DFT results

A dilute Ge solute in D024 TiPd3 in P63/mmc was studied in r²SCAN (remark: it replaces Ti; with a chemical potential of -2.16 eV for the replaced atom), where its impurity solution energy relative to its pure element equals -0.92 eV.

A single copper impurity atom in ZrRhSn in #190 was studied in r²SCAN (remark: it replaces Rh; with a chemical potential of -1.32 eV for the replaced atom), where its impurity solution energy relative to its pure element equals 0.05 eV.

Within r²SCAN, a single chromium impurity atom in tetragonal Fe2B (remark: it replaces Fe; with a chemical potential of -0.19 eV for the replaced atom) is found to have an impurity solution energy relative to its pure element of 0.36 eV.

Within r²SCAN, a single gold impurity atom in α-Al (remark: it replaces Al) is found to have an impurity solution energy relative to its pure element of -0.47 eV, a ΔH_sol at saturation of 0.97 eV, a relaxation volume ΔV_rel of 0.5 Å³ per solute atom and a strongest solute–vacancy binding energy among neighboring sites of 0.20 eV.

A single gallium impurity atom in Hf5Te4 in #87 was studied in r²SCAN (remark: it replaces Te; with a chemical potential of -1.36 eV for the replaced atom), where its impurity solution energy relative to its pure element equals 0.32 eV.

Within r²SCAN, a dilute Ag solute in Pt in Fm-3m (remark: it replaces Pt) is found to have an impurity solution energy relative to its pure element of 0.07 eV, a ΔH_sol at saturation of 0.23 eV, a relaxation volume ΔV_rel of 1.2 Å³ per solute atom and a strongest solute–vacancy binding energy among neighboring sites of -0.07 eV.

Within r²SCAN, dilute Ti_Hf in rocksalt HfN (remark: with a chemical potential of -1.16 eV for the replaced atom) is found to have an impurity solution energy relative to its pure element of -1.20 eV.

A single tin impurity atom in Mo3Al8 in #12 was studied in r²SCAN (remark: it replaces Al; with a chemical potential of -0.44 eV for the replaced atom), where its impurity solution energy relative to its pure element equals 0.58 eV.

A single chromium impurity atom in CaLaCo4B4 in #123 was studied in r²SCAN (remark: it replaces Co; with a chemical potential of -0.12 eV for the replaced atom), where its impurity solution energy relative to its pure element equals 1.29 eV.

Within r²SCAN, a dilute Sn solute in Mn2CoGe in Imm2 (remark: it replaces Ge; with a chemical potential of -0.23 eV for the replaced atom) is found to have an impurity solution energy relative to its pure element of 0.39 eV.

A dilute P solute in Y5Pd2In4 in Pbam was studied in r²SCAN (remark: it replaces Pd; with a chemical potential of -1.51 eV for the replaced atom), where its impurity solution energy relative to its pure element equals -1.81 eV.

A dilute Al solute in rhombohedral Bi in R-3m was studied in r2SCAN+rVV10 (remark: it replaces Bi), where its impurity solution energy relative to its pure element equals 0.83 eV, its ΔH_sol at saturation equals 0.83 eV and its relaxation volume ΔV_rel equals -16.1 Å³ per solute atom.